Q: What does PET-OMat-S (machine-learned potential) give for orthorhombic MoNbSi$_{6}$Ta in P222$_{1}$, orthorhombic (P2221-ordered, unlike-pair fraction 0%)?
A: The volume is 14.3 Å³ per atom.

Task: estimate the r2SCAN meta-GGA result for cubic ordered In$_{0.75}$Ga$_{0.25}$Bi in P-43m, cubic.
Answer: density of states within about 0.2 eV of the Fermi level 0.067 states/eV per atom

Task: estimate the PW91 result for trigonal CoCuPd in P-3m1, trigonal (under biaxial strain of +1.5% in the (0001) plane, other dimensions fixed).
Answer: net magnetic moment 0.65 μB per atom

Task: estimate the DFT (PBE) result for rhombohedral ordered Sn$_{0.2}$Si$_{0.8}$C in R3m, rhombohedral (at p = 6 GPa).
Answer: change in volume -2.959 %

Q: What does PBE+D3(BJ) give for hexagonal ordered W$_{0.5}$Mo$_{0.5}$SSe in P-6m2, hexagonal (uniaxial strain ε = +0.75% along [1-100])?
A: The volume is 18.6 Å³ per atom.

Task: estimate the DFT (PBE) result for tetragonal CMg$_{6}$NZn$_{2}$ in P4/mmm, tetragonal.
Answer: bulk modulus 65 GPa

Task: estimate the DFT (PBE) result for Rh2O3(II)-type aluminum oxide.
Answer: theoretical smallest direct gap 5.314 eV
In experiments on Al2O3 (sapphire, R-3c), the band gap is 9.0 eV (300 K).

Q: What does DFT (PBEsol) give for trigonal C$_{3}$NbTaTi in P-3m1, trigonal (at p = 4 GPa)?
A: The volume is 10.5 Å³ per atom.